Ru (P63/mmc, #194), cleavage fracture on a (0001) plane decorated with Ge_Ru substitutional defects, 3.95 Ge atoms/nm² (1 per 4 primitive surface cells), charge-neutral supercell, cleaved between atomic layers 2.13 Å apart by DFT (r2SCAN) (remark: this method missed its lab check; r2SCAN probably overstates the clean faces' magnetism) -> change in relaxed cleavage energy per germanium atom (energy of segregation from the crystal to the cleaved surface, negative means embrittlement) -1.55 eV, relative change in relaxed W_sep vs. the pure crystal -17.1 %
the gas-phase protolysis Ta(CH3)2(OH)Cl2 + H2O → Ta(CH3)(OH)2Cl2 + CH4 by transition-state theory with Eckart tunneling on ωB97M-V//ωB97X-D3(BJ) (remark: this method missed its lab check on rates) -> high-pressure-limit log₁₀(reaction efficiency per collision) at 100 °C -9.0, high-pressure-limit log₁₀(reaction efficiency per collision) at 200 °C -8.2, high-pressure-limit log₁₀(reaction efficiency per collision) at 300 °C -7.6, high-pressure-limit log₁₀(reaction efficiency per collision) at 400 °C -7.1
reaction Ir(MeCp)(cod)* → Ir(cyclo[C(CH2)CHCHCHCH])(cod)* + H* on Ir(111) precovered with 5.6 NH per nm², 1.61 nm² cell, cod: 1,5-cyclooctadiene by rev-vdW-DF2 (remark: this method missed its lab check on clean surfaces' barriers; the layer has a lower arrangement that the search missed; the barrier may be too high, as the path starts above the reactants' lowest state; the search may have missed a lower arrangement of the layer; it binds differently on the clean surface) -> transition-state energy relative to that on the clean surface, both referenced to the gas phase 0.87 eV
gaseous GaCp3⁺, doublet, rearranged, cation of: tris(cyclopentadienyl)gallium by ωB97X-D3(BJ) -> ZPVE 6.836 eV